{"formula": "AlMg2CuS4", "sg": "Pmn2_1", "xc": "r²SCAN", "density ρ [g cm⁻³]": 2.72, "energy above the convex hull of competing phases [meV atom⁻¹]": 25, "atomisation energy per atom [eV atom⁻¹]": 4.13}
{"formula": "In3Mg2Li3", "sg": "P-4m2", "xc": "r²SCAN", "density ρ [g cm⁻³]": 4.21, "energy above the convex hull of competing phases [meV atom⁻¹]": 40, "atomisation energy per atom [eV atom⁻¹]": 2.17, "DOS(E_F) [per eV per atom]": 0.14}
{"formula": "Mo2NaKO4", "sg": "R-3m", "xc": "r2SCAN+U", "density ρ [g cm⁻³]": 5.18, "energy above the convex hull of competing phases [meV atom⁻¹]": 6}
{"formula": "Al2Pt3Ba3", "sg": "P-62m", "xc": "vdW-DF3-opt2", "density ρ [g cm⁻³]": 7.67, "energy above the convex hull of competing phases [meV atom⁻¹]": 98, "DOS(E_F) [per eV per atom]": 0.53}
{"formula": "MoO2Cl2", "sg": "Fmm2", "lab value": "MoO2Cl2 (phase not stated): density 3.31 g/cm³ (290 K)", "xc": "r2SCAN+rVV10", "density ρ [g cm⁻³]": 3.17, "energy above the convex hull of competing phases [meV atom⁻¹]": -36, "atomisation energy per atom [eV atom⁻¹]": 4.52}
{"formula": "CsCuO", "sg": "I4/mmm", "xc": "r2SCAN+U", "density ρ [g cm⁻³]": 4.82, "energy above the convex hull of competing phases [meV atom⁻¹]": -53}
{"formula": "Cd3HgNa2Te5", "sg": "P-1", "xc": "r²SCAN", "density ρ [g cm⁻³]": 5.43, "energy above the convex hull of competing phases [meV atom⁻¹]": 55, "atomisation energy per atom [eV atom⁻¹]": 2.17}
{"formula": "MnFeNi2B3", "sg": "Pnma", "xc": "r²SCAN", "density ρ [g cm⁻³]": 7.20, "energy above the convex hull of competing phases [meV atom⁻¹]": 46, "atomisation energy per atom [eV atom⁻¹]": 5.41, "DOS(E_F) [per eV per atom]": 0.21}
{"formula": "CmFeB", "sg": "P4/nmm", "xc": "r²SCAN", "density ρ [g cm⁻³]": 10.77, "energy above the convex hull of competing phases [meV atom⁻¹]": 69, "atomisation energy per atom [eV atom⁻¹]": 5.09, "DOS(E_F) [per eV per atom]": 0.68}
{"formula": "NiMn5N5", "sg": "P4/mmm", "xc": "r²SCAN", "density ρ [g cm⁻³]": 6.43, "energy above the convex hull of competing phases [meV atom⁻¹]": 3, "atomisation energy per atom [eV atom⁻¹]": 4.60, "DOS(E_F) [per eV per atom]": 0.21}
{"formula": "BeHf2B3", "sg": "P-6m2", "xc": "r²SCAN", "density ρ [g cm⁻³]": 10.50, "energy above the convex hull of competing phases [meV atom⁻¹]": 43, "atomisation energy per atom [eV atom⁻¹]": 6.69, "DOS(E_F) [per eV per atom]": 0.23}
{"formula": "V4CAs3", "sg": "P63/mmc", "xc": "r²SCAN", "density ρ [g cm⁻³]": 6.86, "energy above the convex hull of competing phases [meV atom⁻¹]": 77, "atomisation energy per atom [eV atom⁻¹]": 4.93, "DOS(E_F) [per eV per atom]": 0.40}